DFT results

Task: estimate the LDA result for Sn2GeSi [P-4m2].
Answer: B0 61 GPa